First-principles data

Ge4Se3S in P-1, vanadium (V, which isn't a vacancy) on Ge's site, an ordered alloy, on the 2i site with 1 S + 2 Se neighbours at a mean 2.53 Å; r2SCAN+rVV10; Bader charge of the V atom (defect charge +1): 1.31 e; Bader charge of the V atom (defect charge 0): 1.21 e
orthorhombic antimony(III) selenide in Pnma, no. 62, vanadium at the Sb position, on the 4c site with 5 Se neighbours at a mean 2.84 Å; r2SCAN+rVV10; Bader charge of the V atom (defect charge +2): 1.46 e; Bader charge of the V atom (defect charge +1): 1.42 e; Bader charge of the V atom (defect charge 0): 1.37 e; Bader charge of the V atom (defect charge -1): 1.22 e